Computed values

When cubic BaZrO3 [Pm-3m] (+2.25% shear strain between [001] and [110]) is calculated with DFT-PBE, the mean distance to the nearest neighbour is 2.282 Å, the shortest distance from Zr to its first shell of neighbours is 2.112 Å and the longest distance from Zr to its first shell of neighbours is 2.112 Å. We ran DFT-PBEsol on AlIn₃P₄ [P-4m2, No. 115] (in the unit cell of Ga₃AlP₄) and found that its mean distance to the nearest neighbour is 2.341 Å and its mean distance from the In site to its 4 nearest neighbours is 2.395 Å. We ran DFT-PBE on Zr₃N₂ [R-3c, No. 167] (shear strain of +3.6% between the [0001] and [1-100] directions) and found that its mean distance to the nearest neighbour is 2.253 Å, its shortest distance from Zr to its first shell of neighbours is 2.242 Å and its longest distance from Zr to its first shell of neighbours is 2.343 Å. We ran DFT-PBE on RhNiMo₆ [Pm-3, No. 200] (biaxially strained by +2% in the (110) plane, cell otherwise fixed) and found that its mean distance to the nearest neighbour is 2.548 Å, its shortest distance from Ni to its first shell of neighbours is 2.779 Å and its longest distance from Ni to its first shell of neighbours is 2.802 Å. When Sn₂Ag₃Pd₃ [Pmm2, No. 25] (shear strain of +2.25% between the [010] and [100] directions) is calculated with DFT-PBE, the mean distance to the nearest neighbour is 2.846 Å, the shortest distance from Ag to its first shell of neighbours is 2.836 Å and the longest distance from Ag to its first shell of neighbours is 3.051 Å. We ran DFT (r2SCAN) on Al₃YLa₂O₉ [P-3m1, No. 164] ([11-20] axis strained by +1.6%, remaining dimensions unchanged) and found that its mean distance to the nearest neighbour is 2.032 Å, its shortest distance from O to its first shell of neighbours is 1.876 Å and its longest distance from O to its first shell of neighbours is 1.895 Å. When Ti₂Ta₂CN₃ [Pmm2, No. 25] (in the unit cell of Hf₂Ti₂CN₃) is calculated with DFT-PBE, the mean distance to the nearest neighbour is 2.187 Å and the mean distance from the Ta site to its 6 nearest neighbours is 2.233 Å. When a two-dimensional (2D) nanosheet of TiHfAs₂Br₂ (+4% in-plane biaxial strain) is calculated with DFT-PBE, the mean distance to the nearest neighbour is 2.635 Å, the height between the outermost atoms is 3.126 Å, the shortest distance from Hf to its first shell of neighbours is 2.626 Å and the longest distance from Hf to its first shell of neighbours is 2.866 Å. When YOCl [Cmme, No. 67] (in the unit cell of NdOCl) is calculated with DFT-PBE, the mean distance to the nearest neighbour is 2.579 Å and the mean distance from the Y site to its 4 nearest neighbours is 2.281 Å. When AlGa₂InO₆ [Cm, No. 8] (biaxially strained by +2% in the (010) plane, cell otherwise fixed) is calculated with DFT-PBE, the mean distance to the nearest neighbour is 1.891 Å, the shortest distance from Al to its first shell of neighbours is 1.788 Å and the longest distance from Al to its first shell of neighbours is 1.840 Å. We ran DFT-PBEsol on HfAl₂CaO₆ [I-42m, No. 121] (in the unit cell of PbAl₂HfO₆) and found that its mean distance to the nearest neighbour is 1.989 Å and its mean distance from the Ca site to its 20 nearest neighbours is 2.886 Å. We ran DFT-PBE on SnGe₇Si₂ [R3m, No. 160] (biaxially strained by +2% in the (0001) plane, cell otherwise fixed) and found that its mean distance to the nearest neighbour is 2.505 Å, its shortest distance from Si to its first shell of neighbours is 2.446 Å and its longest distance from Si to its first shell of neighbours is 2.645 Å.